DFT results

monoclinic Zn11AuZr (space group C2/m, no. 12) by r2SCAN => density of electronic states at εF 0.21 per eV per atom
triclinic C23H27N3O3S (space group P1, no. 1) by r2SCAN+rVV10 => VB1–VB2 splitting 0.16 eV
hexagonal EuRb3Si2O7 (space group P63/mmc, no. 194) by r2SCAN => EFG tensor eigenvalue Vzz for Si 2.76 ×10²¹ V/m², EFG asymmetry parameter η at the Si site 0.00
tetragonal GaNbIr2 (space group P4/mmm, no. 123) by r2SCAN => volume 15 Å³ per atom
monoclinic W3FeLi4O12 (space group P2, no. 3) by r2SCAN+U => Fe-projected spin moment magnitude from a calculation with spin-orbit coupling 3.43 μ_B, total spin moment M_spin with spin–orbit coupling (SOC) 4.00 μB per formula unit
tetragonal SnGa3Ni4Ca2 (space group P-4m2, no. 115) by r2SCAN => hyperbolic bandwidth 0.00 eV, ⟨ε2^inter⟩ (800–2500 nm) 40
cubic In4Sb3As (space group P-43m, no. 215) by r2SCAN+rVV10 => density of electronic states at εF 0.002 per eV per atom
monoclinic Au2Cu5 (space group C2/m, no. 12) by r2SCAN => 3d orbital population per Cu atom (occupied states) 9.8, occupied Cu 3d band centre relative to EF -2.70 eV, 5d orbital population per Au atom (occupied states) 9.7, occupied Au 5d band centre relative to EF -5.12 eV
orthorhombic In2Pd3As (space group Cmcm, no. 63) by r2SCAN => imaginary part of the interband dielectric function at 0.5 eV 85, imaginary part of the interband dielectric function at 0.75 eV 61, imaginary part of the interband dielectric function at 1 eV 39, imaginary part of the interband dielectric function at 1.25 eV 28, imaginary part of the interband dielectric function at 1.5 eV 22, imaginary part of the interband dielectric function at 2 eV 14
tetragonal RhFeHf2 (space group P4/mmm, no. 123) by r2SCAN => Hf 5d partial density of states at the Fermi level per eV per Hf atom 0.46, Fe 3d partial density of states at the Fermi level per eV per Fe atom 0.39, Rh 4d partial density of states at the Fermi level per eV per Rh atom 0.37
K2NaPaSe4 (space group P2/m) by r2SCAN+rVV10 => occupied Se 4p band centre relative to the VBM -1.41 eV
monoclinic NaCsGe2Cl6 (space group C2/c, no. 15) by r2SCAN+rVV10 => ΔHf -1.5 eV per atom